First-principles data

Crystal & Space group & System & Method & Remark & Result \\
\hline
epsilon-InSe & P-6m2 & Bi_Se center (site 1 of 2), on 1 of 16 sublattice sites & rev-vdW-DF2 & - & theoretical highest occupied to lowest unoccupied eigenvalue gap 0.000 eV \\
Ba2In2O5 & C2/m & Pb_In center, on 1 of 8 sublattice sites & r2SCAN & - & theoretical highest occupied to lowest unoccupied eigenvalue gap 0.157 eV \\
MgB4 & Pnma & Ru substituting for Mg, 1 in 8 & B3LYP & doubtful: the moment doesn't fit the electron count, so bands are partly filled on this k-mesh & theoretical highest occupied to lowest unoccupied eigenvalue gap 0.000 eV; net magnetic moment of the simulation cell (spin only) 1.5 Bohr magnetons; maximum spin magnetic moment on a single atom 1.001 Bohr magnetons \\
In5Ga2N7 & I-4m2 & As_N center (site 1 of 4), 7.14% As substitution & SG4 & - & theoretical highest occupied to lowest unoccupied eigenvalue gap 0.000 eV \\
α-AgGaO2 & - & Br_O center, 25% Br substitution & HSE06 & - & theoretical highest occupied to lowest unoccupied eigenvalue gap 0.000 eV \\
Cd2Hg3STe4 & Cm & - & PBEsol & - & theoretical highest occupied to lowest unoccupied eigenvalue gap 0.000 eV \\
Ga4Al4AsSb7 & Cm & Cd_Ga center (site 2 of 4), 25% Cd substitution & PBEsol & - & theoretical highest occupied to lowest unoccupied eigenvalue gap 0.000 eV \\
Cs2PdI2Br4 & I4/mmm & Te_Br center, on 1 of 16 sublattice sites & r2SCAN+rVV10 & - & theoretical highest occupied to lowest unoccupied eigenvalue gap 0.000 eV \\
wurtzite InN & - & Mn_In center, 6.25% Mn substitution & HSEsol & - & theoretical highest occupied to lowest unoccupied eigenvalue gap 0.485 eV; net magnetic moment of the simulation cell (spin only) 4 Bohr magnetons; maximum spin magnetic moment on a single atom 3.544 Bohr magnetons \\
cubic double perovskite Sr2AlNbO6 & - & Na_Sr center, 25% Na substitution & HSE06 & - & theoretical highest occupied to lowest unoccupied eigenvalue gap 0.000 eV \\
Ga3PAs2 & P3m1 & Te_P center (site 2 of 2), 25% Te substitution & GAM & - & theoretical highest occupied to lowest unoccupied eigenvalue gap 0.000 eV \\
La2TaNbO8 & C2 & As substituting for O (site 1 of 4), 1 in 16 & N12-SX & - & theoretical highest occupied to lowest unoccupied eigenvalue gap 1.635 eV; net magnetic moment of the simulation cell (spin only) 1 Bohr magnetons; maximum spin magnetic moment on a single atom 0.380 Bohr magnetons \\
In2Al2AsSb3 & Cm & P_As center (next to 3 Al and 1 In), on 1 of 6 sublattice sites & PBEsol & - & theoretical highest occupied to lowest unoccupied eigenvalue gap 0.000 eV \\
Cd5HgS6 & P2 & Bi_S center (next to 4 Cd), on 1 of 12 sublattice sites & HSE06 & - & theoretical highest occupied to lowest unoccupied eigenvalue gap 0.000 eV \\
Ga6N5P & R3 & neutral Ga vacancy (site 1 of 4), 24-atom cell & HSE06 & - & theoretical highest occupied to lowest unoccupied eigenvalue gap 0.000 eV \\
tetragonal InTe & - & Zn_In center (4-fold site), on 1 of 16 sublattice sites & LDA & - & theoretical highest occupied to lowest unoccupied eigenvalue gap 0.000 eV \\